alpha-cristobalite SiO2 (101) surface carrying 4.9 × 10¹⁴ single silanols/cm², band of the bend of OH bonded to Si (mixed with the Si-O stretch of OH bonded to Si; the lower in wavenumber of 2 such; one mode per cell) at the reacting site after the step O-HfCl3* + H2O2 → O-HfCl2(OOH)* + HCl (earlier: HfCl4 binds at O-H and loses Cl as HCl), cell area 1.6 nm² by HSE06-D3(BJ) (remark: such values missed their lab check in r2SCAN+rVV10; the product may have lower forms) => harmonic wavenumber 880 cm-1
hexagonal La2O3 in P-3m1, Hf on La's site next to Si on La's site, charge +2, at a 4-fold site of O, C1 but nearly Cs symmetry, local vibrational mode: the 3rd highest of 4 found about its light atoms, mainly a stretch of O-Si by HSE06 at r²SCAN's lattice (remark: its lab check passed, but had no case like this) => harmonic wavenumber 826 cm-1